{"formula": "head-to-tail 90° (101) domain wall in tetragonal PbTiO3 containing a substitutional Ba_Pb defect", "case": "charge state 0, defect at fractional coordinates (0, 0, 0) of the nonpolar parent cell, one defect per 89 Å² of domain wall", "xc": "PBEsol on r²SCAN+rVV10 geometries", "remark": "not checked against measurements; a lower bound", "overall energy barrier for the domain wall to pass the defect, easier direction [eV]": 0.114, "maximum cumulative energy rise as the domain wall passes the defect, harder direction [eV]": 0.115, "energy barrier for moving the defect-free domain wall over the same wall area [eV]": 0.047}